Calculated properties

Within r2SCAN+rVV10, MoS2Se4Te2W3 (space group No. 156) is found to have an electronic DOS at the Fermi energy of 0.062 per eV per atom.